Computed values

r2SCAN run on YCo3Ga2 (P6/mmm) finished: rms Fermi velocity = 1.83 10⁵ m/s, plasma energy along the a direction = 1.65 eV, plasma frequency along the b axis = 1.65 eV, ħω_p,c = 2.01 eV